Task: estimate the PW6B95-D3(BJ)//ωB97X-D3(BJ) result for the product complex of the gas-phase ligand exchange MoOCl4 + Al(C2H5)3 → MoO(C2H5)Cl3 + Al(C2H5)2Cl (singlet) (remark: not checked against measurements).
Answer: enthalpy at 298 K relative to the separated reactants -195.2 kJ/mol

Task: estimate the DFT (r2SCAN) result for one H atom captured by the Ni monovacancy in Ni2Al3 (P-3m1, No. 164) (hydrogen absorbed from gaseous H2 at a site bordered by 2 Al, counting the cost of creating the vacancy by moving one Ni to its elemental phase) (remark: not checked against measurements).
Answer: solution energy (without zero-point energy) 2.20 eV and solution energy (with zero-point energy) 2.21 eV

Task: estimate the CCSD(T)//PBE0-D3(BJ) result for the gas-phase reaction Ti(NMe2)4(NCMe) → Ti(NMe2)4 + MeCN (NCMe: acetonitrile) (remark: not checked against measurements; a ligand is only loosely held).
Answer: bond dissociation enthalpy at 298 K 20.6 kJ/mol

Task: estimate the harmonic transition-state theory on RPBE//rev-vdW-DF2 result for the splitting of surface-bound MoO into surface-bound Mo and O atoms on (10-11)-oriented, Si-terminated hexagonal MoSi2 (remark: the saddle has no imaginary mode on a rigid slab; the barrier may be far too high, as the path may not begin at the reactant's lowest pose).
Answer: log10 of the forward rate constant in s⁻¹ (200 °C) 3.8, log10 of the forward rate constant in s⁻¹ (300 °C) 5.3, log10 of the forward rate constant in s⁻¹ (400 °C) 6.4 and log10 of the backward rate constant in s⁻¹ (300 °C, per site at unit coverages) 7.3

Task: estimate the ωB97M-V//ωB97X-D3(BJ) result for the gas-phase dissociative ionization e⁻ + MoCpH(CO)2 → MoCp(CO)2⁺ + H + 2 e⁻ (remark: not checked against measurements; a ground state's spin is unsure).
Answer: thermochemical threshold energy at 0 K 9.50 eV

Q: What does B2GP-PLYP-D3(BJ)//ωB97X-D3(BJ) give for gaseous OsOCl (name: chlorooxoosmium) (remark: not checked against measurements; spin-contaminated)?
A: The vertical electron affinity is 1.89 eV.

Q: What does HSE06 ΔSCF on r²SCAN+rVV10 geometries give for an N atom (bonded to 2 C and Ti; one of 2 alike) of intact adsorbed Ti(NMe2)4 on pristine surface of amorphous InGaZnO4 (surface coverage 0.86 nm⁻²) (remark: not checked against measurements; one small patch, and a learned potential made the glass; at best metastable, as a reacted form is lower)?
A: The core-level N 1s binding-energy shift (relative to N bonded to 2 C and Ti in gaseous Ti(NMe2)4) is 0.62 eV.

Task: estimate the DD-RSH-CAM result for the point defect Ni_i in sapphire (Al2O3) (remark: a lower state may be missing; a charge may not be stable; the carriers may be the host's own; this method missed its lab check).
Answer: highest stable charge 4 e

Q: What does transition-state theory on RPBE with r²SCAN+rVV10's prefactor give for a single Ir atom adsorbed on Mo(211) (remark: the same calculation in r2SCAN+rVV10 missed its lab check on barriers)?
A: The rate per path of hopping in the second easiest direction (25 °C) is 3.1e-12 s⁻¹, the rate per path of hopping in the second easiest direction (100 °C) is 1.7e-07 s⁻¹, the rate per path of hopping in the second easiest direction (250 °C) is 0.043 s⁻¹ and the rate per path of hopping in the second easiest direction (400 °C) is 42 s⁻¹.

Task: estimate the PBEsol on rescaled r²SCAN geometries result for O trapped at a vacancy of Co in CoSi (P213) (O next to 2 Si and 1 Co) (remark: not checked against measurements).
Answer: binding energy of interstitial O to the vacancy (positive if they attract, without zero-point energy) 1.75 eV and binding energy of interstitial O to the vacancy (positive if they attract, with zero-point energy from r2SCAN) 1.77 eV

Task: estimate the DFT (r2SCAN) result for an In atom (bonded to 4 O; 2.71 Å from the defect) at interstitial H (charge +1; as a hydroxyl; nearest metals Zn at 2.4 Å, In at 2.5 Å, Zn at 2.6 Å, In at 2.7 Å and Ga at 3.0 Å) in amorphous In-Ga-Zn oxide (In:Ga:Zn = 4:2:3) (remark: such values missed their lab check, which had only other elements; a learned potential made the glass; the sign means little, as η is near 1).
Answer: quadrupole coupling C_Q of ¹¹⁵In -225 MHz and field-gradient asymmetry η 0.94

Task: estimate the r²SCAN on r²SCAN+rVV10 geometries result for a C atom (bonded to H, 2 C and Ru; C-C 1.41 Å, C-Ru 2.25 Å; one of 6 alike) of intact adsorbed (benzene)(1,3-cyclohexadiene)ruthenium on Ru(0001) with one hcp-bound O atom per four top-layer Ru atoms (2×2 periodicity) (surface coverage 0.99 nm⁻²).
Answer: Bader charge of C (ground state) -0.09 e, Bader charge of C (with the core hole, counting its charge) -1.25 e, adsorbate's gain of Bader electrons with the core hole (which overstates the charge transfer) 0.60 and range of the initial-state C 1s shifts over the like atoms (highest less lowest) 0.19 eV

Q: What does B2GP-PLYP-D3(BJ)//ωB97X-D3(BJ) give for the gas-phase dissociative electron attachment e⁻ + MeCpH → C5H5⁻ (SMILES [C]1=CC=CC1) + CH3 (parent molecule: 1-methylcyclopentadiene) (remark: not checked against measurements)?
A: The thermochemical threshold energy at 0 K is 3.36 eV.

Q: What does rev-vdW-DF2 on r²SCAN+rVV10 geometries give for the reaction Si-O + H2O → Si-OH + H-O of one molecule with one Si-O bond in a-SiO2 (local geometry of one site selected for a low transition state: Si–O 1.63 Å, Si–O–Si 117°, 4 O nearest neighbours at the attacked Si, 2 Si at the leaving O) (remark: not checked against measurements; a learned potential made the glass)?
A: The energy of the molecule beside the bond before it reacts (relative to the free gas and the empty glass) is -0.33 eV.

Q: What does harmonic transition-state theory on RPBE//rev-vdW-DF2 give for the reaction SiClF3* → SiClF2* + F* on Si-terminated IrSi(011) (axes b < a < c) (remark: the reactant is unbound in this method, so this means little)?
A: The log10 of the forward rate constant in s⁻¹ (200 °C) is 1.4, the log10 of the forward rate constant in s⁻¹ (300 °C) is 3.2 and the log10 of the forward rate constant in s⁻¹ (400 °C) is 4.5.

Q: What does PBE0-D3(BJ)//ωB97X-D3(BJ) give for the gas-phase ligand exchange WH2Cp2 + AlH3 → WH3Cp + AlH2Cp (remark: not checked against measurements; one step's saddle wasn't found in DFT; strong spin-orbit coupling is left out)?
A: The transition-state enthalpy at 298 K (relative to the separated reactants, singlet path, step 1 of 2) is 51.7 kJ/mol.

Q: What does TASK on r²SCAN+rVV10 geometries give for a shorted capacitor of polar (Pca21) Hf0.5Zr0.5O2 (001) between W(110) electrodes (8 cation planes thick, ordered alloy, bcc W strained to fit the film, abrupt single-domain model, polarization counted from cubic fluorite) (remark: not checked against measurements)?
A: The out-of-plane electric field in the film (negative if it opposes the polarization) is 1.8 MV/cm.

Task: estimate the ωB97M-V//ωB97X-D3(BJ) result for the gas-phase dissociative electron attachment e⁻ + Si(nPr)(OMe) → Si(OMe)⁻ + nPr (remark: not checked against measurements).
Answer: thermochemical threshold energy at 0 K 2.67 eV

Task: estimate the r²SCAN+rVV10 with HSE06 band edges result for Zr on Mo's site in 2H-MoSe2 (P63/mmc) (remark: less sure for a partly filled d or f shell).
Answer: transition level above valence band (-1/-2) 0.72 eV and transition level below conduction band (-1/-2) 0.68 eV

Q: What does ωB97X-D3(BJ) give for gaseous HNEtMe⁺ (doublet, cation of: ethylmethylamine)?
A: The zero-point energy is 3.246 eV.

Task: estimate the transition-state theory with Eckart tunneling on ωB97M-V//ωB97X-D3(BJ) result for the gas-phase protolysis NiCp2 + HCOOH → Ni(HCOO)Cp + CpH (remark: this method missed its lab check on rates).
Answer: log10 of the rate constant in cm³ molecule⁻¹ s⁻¹ (100 °C, high-pressure limit) -23.3, log10 of the rate constant in cm³ molecule⁻¹ s⁻¹ (200 °C, high-pressure limit) -21.4, log10 of the rate constant in cm³ molecule⁻¹ s⁻¹ (300 °C, high-pressure limit) -20.0 and log10 of the rate constant in cm³ molecule⁻¹ s⁻¹ (400 °C, high-pressure limit) -19.1

Task: estimate the optB88-vdW//rev-vdW-DF2 result for the dissociation of adsorbed Al(CH3CH(CH2)CH3)Cl into adsorbed AlCl and CH3CH(CH2)CH3 on Al-terminated Al3Ta(110) (remark: the same calculation in rev-vdW-DF2 missed its lab check; no saddle, and the path may rise further; the top lies below the separated reactants or products).
Answer: energy of the proposed path's top above the adsorbed reactant 0.62 eV

Q: What does transition-state theory on optB88-vdW//r²SCAN+rVV10 give for the reaction N-H* + HfCl4 → N-HfCl3* + HCl on a-Si3N4 surface at coverages of 4.3 nm⁻² for F and 4.3 nm⁻² for NH (1.16 nm² supercell, gas pressure 10 Pa) (remark: r2SCAN+rVV10 missed its lab check on sticking probabilities; its edge-sharing tetrahedra may be unusually reactive; one patch of a glass that a learned potential made; the slab has a lower form; with estimated vibrations)?
A: The Arrhenius activation energy of the reaction from the adsorbed state (250 °C) is 1.01 eV, the log10 of the rate constant of the reaction from the adsorbed state in s⁻¹ (250 °C) is 3.4, the log10 of the reverse rate constant in s⁻¹ (250 °C) is 10.1 and the log10 of the reaction probability per collision (250 °C) is -5.1.

Q: What does r²SCAN+rVV10 give for H_ad–Zr_Mo complex, free-standing 2H-phase MoS2 single layer (remark: the same atoms are lower as another defect; a lower bound, as the guest's own compounds aren't counted; not checked against measurements)?
A: The formation energy when neutral (Mo-rich, with Zr from hcp Zr and H from H2 gas) is -0.27 eV and the formation energy when neutral (S-rich, with Zr from hcp Zr and H from H2 gas) is -3.05 eV.